DFT results

compound	space group	functional	result
ordered MgCl$_{0.5}$I$_{1.5}$	Pm	r2SCAN+D3(BJ)	largest normal-mode wavenumber at the simulation cell's Brillouin-zone center 284.1 cm⁻¹
Sb$_4$AsPS$_4$	Cm	r2SCAN+D3(BJ)	largest normal-mode wavenumber at the simulation cell's Brillouin-zone center 362.0 cm⁻¹; alloy formation enthalpy from the C2/m parent compounds Sb$_2$AsS$_2$ and Sb$_2$PS$_2$ 3.879 meV per atom